{"compound": "organosilicate glass (SiCOH) with one methyl group to three Si (modelled as Si30C10O55H30)", "system": "reaction Si-O + CH3OH → Si-OCH3 + H-O of one molecule with one Si-O bond, at one 1.6 Å bond picked as typical, with the attacked Si bonded to 4 O, and the leaving O to 2 Si at an angle of 147° to the bond, in the product", "method": "r²SCAN+rVV10", "remark": "the glass is a bond-switching model", "Bader charge on the attacked Si atom [e]": 3.26, "atoms-in-molecules (AIM) net charge of the leaving oxygen [e]": -1.45, "partial charge (Bader) on the molecule's O [e]": -1.38, "Bader charge on the transferred H atom [e]": 0.64}
{"compound": "B1-phase ZnS with Mg occupying 8.33% of cation sites", "system": "stress-free, one quasi-random Zn44Mg4S48 cell", "method": "r²SCAN+rVV10", "volume/cation [Å^3]": 32.52}
{"compound": "beta-Si3N4", "system": "(B(Si)–O(N)) defect complex, on the N site with 3 Si neighbours at a mean 1.74 Å, net spin 1 μB at charge -1 and 0 μB at charge -2, in a metastable form at charge -1", "method": "hybrid DFT (HSE06)", "remark": "one charge is never the lowest (negative U); the pair isn't bound at some charges", "generalized coordinate change ΔQ, charge states -1/-2 [amu^½ Å]": 2.08, "maximum atomic displacement between charge states -1 and -2 [Å]": 0.21}
{"compound": "orthorhombic antipolar HfO2 (space group No. 61, Pbca) containing calcium on 6.25% of its cation sites and charge-balancing oxygen vacancies on 3.12% of its O sites", "system": "clamped to the polar phase's (001) plane at 0% biaxial strain, in its own lowest orientation, one quasi-random Hf30Ca2O62 cell", "method": "DFT (r2SCAN)", "remark": "not checked against measurements", "short lattice constant of the pseudocubic cell [Å]": 5.034, "intermediate-length cell edge in the pseudocubic setting [Å]": 5.089, "max(a_pc, b_pc, c_pc) [Å]": 5.257}
{"compound": "amorphous SiO2 with 2.1 OSiMe3 and 2.1 OH per nm²", "system": "surface O atom (bonded to H and Si, and to Hf of the adsorbate; 3.3 Å below the adsorbate-free surface's top heavy atom; one of 2 alike) beside intact adsorbed HfF4, coverage 0.69 per nm²", "method": "HSE06 ΔSCF on r²SCAN+rVV10 geometries", "remark": "its lab check passed, but had no case like this; one small patch, and a learned potential made the glass; the surface is metastable, as it has a lower form", "O 1s core-level binding energy (CLBE, from the surface's pre-adsorption vacuum level, aligned to one measured peak) [eV]": 538.62, "XPS chemical shift of O 1s from the substrate component [eV]": 1.08}
{"compound": "tin-doped HfO2, antipolar orthorhombic phase (Pbca), dopant concentration 6.25% of cation sites", "system": "clamped to the polar phase's (111) plane at 0% biaxial strain, in its own lowest orientation, one quasi-random Hf30Sn2O64 cell", "method": "DFT-LDA", "remark": "not checked against measurements", "energy referenced to the polar Pca21 film [meV per formula unit]": -17.1}
{"compound": "mono-Cl-terminated Si(100)-(2×1) (one Cl bonded to each dimer atom)", "system": "etch step F(g) → F (on the site's own Si), with the surface's Si-Si (the named bond) parted (the first reaction of F• near the Si-Si back bond of (*Si)2SiCl2; once the site has reacted with 1 Cl2), 1.18 nm² cell", "method": "r²SCAN+rVV10", "remark": "not checked against measurements; includes the strain of a crowded layer", "adsorption energy E_ads prior to reaction, with negative values for exothermic adsorption [eV]": -0.56}
{"compound": "non-crystalline In-Zn oxide of metal composition In:Zn = 5:1", "system": "O atom (bonded to 4 In at 2.09 to 2.26 Å), defect-free, quenched sample 5", "method": "DFT (r2SCAN)", "remark": "such values missed their lab check; a learned potential made the glass; the sign means little, as η is near 1", "C_Q(¹⁷O) [MHz]": -1.78, "asymmetry parameter η of the electric field gradient tensor": 0.98}
{"compound": "interstitial O near the interface of amorphous HfO2 on amorphous In2O3", "system": "1.1 Å into the amorphous In2O3 from interface 2, bonded to 2 In + 1 O at charge +2, bonded to 1 Hf + 3 In at charge -2", "method": "TASK", "remark": "one site in one model; the glass itself may hold the carrier; includes a wider rearrangement of the stack; the defect moves or rebonds away from this site; not converged with the cell's size; its depth differs with its charge; the same calculation in HSE06 missed its lab check", "trap energy E_T − E_V for the +2/0 transition, with respect to the a-In2O3 valence band [eV]": 0.95}
{"compound": "β-Ga2O3 (space group C2/m) doped with 6.3×10²⁰ cm⁻³ Nb substituting for 1.67% of the Ga", "system": "periodic array of neutral dopants, site beside 6 O, at the undoped r2SCAN lattice, site symmetry m, no spin-orbit coupling", "method": "LAK on r²SCAN geometries", "remark": "not checked against measurements; dopant states pin the Fermi level, so the carrier count is an estimate", "VBM shift upon doping, with host-core alignment [eV]": -0.028, "remaining spectral weight at the top of the valence band [%]": 98, "Nb-projected weight of the valence-band edge [%]": 0.0, "valence-band-edge spin splitting ΔE_v (minority − majority) [eV]": 0.001, "E_C(doped) − E_C(undoped) with the host cores aligned [eV]": 0.035, "unfolded spectral weight of the conduction band minimum [%]": 97}
{"compound": "polar o-phase ZrO2 (Pca21, No. 29) with Se at an anion-site fraction of 1.56%", "system": "stress-free, Zr32O63Se cell, uniform polarization reversal with oxygen crossing the cation planes, through Pbcm", "method": "r²SCAN+rVV10", "remark": "this method missed its lab check; real films switch at far lower fields", "intrinsic coercive field from the maximum slope of the switching path, forward [MV/cm]": 11.9, "E_c,int from the path's maximum slope, backward direction [MV/cm]": 11.9}
{"compound": "the aqueous oxidation of the Si-Si bond of SiH(NH2)2-SiH3 (a cluster model of silicon-rich nitride) by HO2⁻", "system": "3 further explicit waters, etchant at 1 mol/L, an alternative to the lowest path found, multistep oxidation", "method": "r²SCAN-D4/SMD//B3LYP-D4", "remark": "this method missed its lab check", "maximum Gibbs energy rise from the reactants or any minimum to a later transition state at 25 °C [kJ/mol]": 23.4}
{"compound": "non-crystalline In-Ga oxide of metal composition In:Ga = 2:1", "system": "O atom (neighbours Ga at 1.93 Å (which has 5 O), In at 2.12 Å (6 O), In at 2.23 Å (6 O), In at 2.26 Å (6 O)), defect-free, quenched sample 3, 1 eV broadening, energy scale calibrated to ZnO's measured peak", "method": "LAK with a full core hole on r²SCAN geometries", "remark": "not checked against measurements; a learned potential made the glass", "oxygen K-edge photoabsorption cross section at peak 1 of 3 [Mb]": 0.87, "peak absorption cross section at the oxygen K edge (2nd peak out of 3) [Mb]": 0.94, "photoabsorption cross-section σ at the 3rd of 3 O K-edge peaks [Mb]": 1.02}
{"compound": "layered hexagonal (held flat) AlN with O on 6.25% of the anion sites and compensating vacancies on 2.08% of the cation sites", "system": "clamped to the wurtzite phase's (0001) plane at 0% biaxial strain, Al47N45O3 cell", "method": "DFT-LDA", "remark": "not checked against measurements", "energy referenced to the wurtzite film [meV per formula unit]": 372.4}
{"compound": "sulfur at the coincidence-lattice interface of iridium (111) with the nitrogen-terminated (0001) face of WC-type TaN", "system": "one solute atom per 1.02 nm², matched at 16:13 surface cells, rotated by 13.9°, TaN strained by 2.7% and 2.7%", "method": "DFT (r2SCAN)", "remark": "this method missed its lab check; an idealized interface, with no sites tried inside the TaN; the fracture surfaces are metastable; the host has moments that may be an artifact", "free-surface minus interface segregation energy per solute atom (Rice-Wang, negative = embrittling), with the solute on the Ir fracture surface [eV]": -2.48, "areal change in interface separation energy caused by the solute, solute left on the Ir surface [J/m2]": -0.39}
{"compound": "(010) β-Ga2O3 hydroxylated to 5.8 bridging and 5.8 terminal OH/nm²", "system": "Ga atom (in CH2Ga; bonded to C, and to 3 O of the surface) of the adsorbed product of the step O-GaMe2* → O-Ga(CH2)* + CH4 (earlier: GaMe3 binds at O-H and loses Me as CH4), coverage 0.73 per nm²", "method": "r²SCAN ΔSCF on r²SCAN+rVV10 geometries", "remark": "its lab check passed, but had no case like this; its calibration, in a metal, may not carry over; the product may have lower forms", "Ga 2p3/2 core-level binding energy (CLBE, from the surface's pre-adsorption vacuum level, aligned to one measured peak) [eV]": 1122.85}